Computed values

WTiSi2 (P2_1/m, No. 11) by DFT (r2SCAN) -> N(E) within ~0.2 eV of EF 0.461 states/eV per atom
CaZn2Al (R-3m) by DFT (LDA) -> N(E) within ~0.2 eV of EF 0.449 states/eV per atom, Fermi velocity averaged over the Fermi surface 6.965 10⁵ m/s
Ba3MgAg2 (P4/mmm, No. 123), fixed Ca3MgAg2 cell by DFT (LDA) -> N(E) within ~0.2 eV of EF 0.939 states/eV per atom
dinickel germanide (P6_3/mmc, No. 194), +1% biaxial strain in (11-20), no Poisson relaxation by hybrid DFT (HSE06) -> N(E) within ~0.2 eV of EF 0.423 states/eV per atom, strain energy Es 2.808 meV/atom, ⟨σ∥⟩ (tension positive) 3.842 GPa
RhGeO4 (Cmmm, No. 65), ε_[010] = +1%, uniaxial by TPSS -> N(E) within ~0.2 eV of EF 0.491 states/eV per atom
Y3AlO (Pm-3m, No. 221) by DFT (r2SCAN) -> N(E) within ~0.2 eV of EF 0.581 states/eV per atom, modulus of rigidity (Hill average) 54.63 GPa, Hill Young's modulus EH 136.2 GPa, elastic stiffness c11 161.1 GPa, elastic stiffness c12 53.56 GPa, elastic stiffness c44 55.20 GPa
IrNiCu (I4mm), at 5 GPa by DFT (r2SCAN) -> N(E) within ~0.2 eV of EF 1.205 states/eV per atom, Fermi velocity averaged over the Fermi surface 2.787 10⁵ m/s
YGe2 (P6/mmm, No. 191), fixed YSi2 cell by DFT (LDA) -> N(E) within ~0.2 eV of EF 0.531 states/eV per atom, Fermi velocity averaged over the Fermi surface 7.295 10⁵ m/s
Nb2Mn3Sn (R-3m, No. 166) by DFT (r2SCAN) -> N(E) within ~0.2 eV of EF 0.727 states/eV per atom, electron spin polarization in an energy window around EF -5.01 %, highest spin moment of any atom 2.631 μB
ZrWIr6 (P4/mmm, No. 123) by mBEEF -> N(E) within ~0.2 eV of EF 0.352 states/eV per atom
AgGa (R-3m) by vdW-DF3-opt2 -> N(E) within ~0.2 eV of EF 0.353 states/eV per atom, Fermi velocity averaged over the Fermi surface 10.81 10⁵ m/s
TaNi5 (Cmmm) by hybrid DFT (HSE06) -> N(E) within ~0.2 eV of EF 0.440 states/eV per atom
MgSnTe2 (R-3m, No. 166), at 1 GPa by rSCAN -> N(E) within ~0.2 eV of EF 0.019 states/eV per atom
monoclinic tungsten diphosphide, +3% biaxial strain in (100), no Poisson relaxation by hybrid DFT (HSE06) -> N(E) within ~0.2 eV of EF 0.172 states/eV per atom, strain energy Es 37.34 meV/atom, ⟨σ∥⟩ (tension positive) 12.86 GPa
Au2AgSn (Pm, No. 6) by DFT (LDA) -> N(E) within ~0.2 eV of EF 0.323 states/eV per atom, Fermi velocity averaged over the Fermi surface 8.964 10⁵ m/s
Ta4TiN5 (P-6m2, No. 187) by DFT (r2SCAN) -> N(E) within ~0.2 eV of EF 0.284 states/eV per atom